Computed values

| crystal | theory | remark | thermochemical onset at 0 K [eV] |
|---|---|---|---|
| gas-phase reaction e + SiClBr₂I → SiBr₂I + Cl⁺ + 2e | r2SCAN-D4//ωB97X-D3(BJ) | not checked against measurements | 17.31 |